ZrCl₄ on Si(111) terminated by one H atom per surface Si atom, undissociated, 0.87 molecules/nm² / r2SCAN+rVV10 / surface deformation energy 0.01 eV / adsorbate contribution to the deformation energy 0.05 eV / interaction energy of the deformed adsorbate and surface -0.42 eV / non-local van der Waals contribution to the adsorption energy -0.29 eV / ΔE_ZPE on adsorption 0.01 eV / highest adsorbate harmonic frequency 415 cm^-1